{"formula": "a-InGaZnO4 (cooling rate 270 K/ps)", "case": "O atom (of a hydroxyl; neighbours In at 2.17 Å (which has 6 O), In at 2.19 Å (3 O); H at 1.048 Å; 1.05 Å from the defect) at interstitial H (charge -1; as a hydroxyl; nearest metals Ga at 2.2 Å, In at 2.6 Å, In at 2.6 Å, Zn at 2.9 Å and In at 3.4 Å)", "xc": "HSE06 on r²SCAN geometries", "remark": "such values missed their lab check; a learned potential made the glass; it may ionize in a larger cell; metals trap two of the electrons, and in HSE06 such forms are almost never as stable as charge +1", "nuclear quadrupole coupling constant C_Q of ¹⁷O [MHz]": 3.51, "η (EFG)": 0.73}